{"compound": "monoclinic ScB3O6", "space_group": "C2", "method": "r²SCANh", "electronic permittivity": 2.67, "lowest optical vibration at Γ [cm⁻¹]": 155, "highest vibration at Γ, with the longitudinal shift [cm⁻¹]": 1601}